GGA-PBEsol gives Rb2NaIrBr6 (P-3m1, no. 164) a hole mass (harmonic mean over directions) of 2.483 m_e, a shear modulus (Hill average) of 5.30 GPa, a Young's modulus (Hill average) of 13.33 GPa, an elastic constant C11 of 22.98 GPa and an elastic constant C12 of 6.95 GPa.
optB88-vdW gives a nanosheet of LuScS2Br2 (Pmm2, no. 25) (1 layer thick) a hole mass (harmonic mean over directions) of 0.441 m_e.
TASK predicts that Ba2PbZr3O9 (C2, no. 5) (remark: doubtful) has a hole mass (harmonic mean over directions) of 1.484 m_e.
r2SCAN+rVV10 gives ordered In0.125Ga0.625Al0.25As (C2, no. 5) a hole mass (harmonic mean over directions) of 0.160 m_e and an energy of mixing from In3AlAs4 and Ga3AlAs4 in the I-42m structure of 7.631 meV/atom.
r²SCAN gives ordered SrHf0.5Zr0.5O3 (I4/m, no. 87) (remark: doubtful) a hole mass (harmonic mean over directions) of 2.281 m_e.
LDA predicts that Li2TeI6 (R-3, no. 148) has a hole mass (harmonic mean over directions) of 0.931 m_e.
PBEsol+D3(BJ) gives MgGaAlSe2STe (P1) (remark: doubtful) a hole mass (harmonic mean over directions) of 0.413 m_e.
r²SCAN gives Sr2MgSb2 (Cmc21) a hole mass (harmonic mean over directions) of 0.344 m_e.